First-principles data

epsilon-Ag3Sn (Pmmn), (100) surface, 7.2 Å film by PET-MAD-S 1.6 (machine-learned potential) => surface energy σ 0.72 J/m^2
lutetium disilicide (LuSi2) (No. 191), neutral vacancy on the Lu sublattice, 36-atom cell, Si-rich by PBE+D3 (remark: doubtful: it includes the strain energy of another functional's geometry) => formation enthalpy 1.62 eV
Co2LaAs2 (No. 139), (101)-oriented surface, 11.4 Å film by rSCAN => net magnetization 0.43 μ_B/atom
SiCO4 (No. 20), (110)-oriented surface, 13.5 Å film by RPBE => ionization energy 8.06 eV